First-principles data

Formula & System & Method & Remark & Result \\
\hline
amorphous InGaZnO4 with a low mass density of 5.24 g cm⁻³ & Zn atom (bonded to 4 O; 2.41 Å from the defect) at interstitial H (charge +1; as a hydroxyl; nearest metals Zn at 2.4 Å, Zn at 2.4 Å, In at 2.7 Å, In at 2.7 Å and In at 2.7 Å) & r2SCAN & not checked against measurements; a learned potential made the glass; without the cell's charged background, about 0.2 eV higher per unit of positive charge; with the core hole its sign may differ & Zn 1s binding energy shift in the initial-state approximation, relative to the Zn mean in the pristine film -0.09 eV; Zn 1s binding energy shift in the initial-state approximation, relative to the same atom without the defect 0.13 eV \\
alpha-cristobalite SiO2(101) with 4.9 surface Si-H sites/nm² & reaction Si-H* + MoOCl4 → Si-Cl* + MoHOCl3, 1.63 nm² cell, gas at 10 Pa & transition-state theory on r2SCAN+rVV10 & this method missed its lab check on sticking probabilities & Arrhenius activation energy at 250 °C, relative to the adsorbed state 1.09 eV; log10 of the pre-exponential factor for the reaction from the adsorbed state in s⁻¹ at 250 °C 12.2; log10(k/s⁻¹) from the adsorbed state at 250 °C 1.6; base-10 logarithm of the reverse rate coefficient in s⁻¹ at 250 °C -0.7; log10 of the fraction of impinging molecules that react at 250 °C -11.3 \\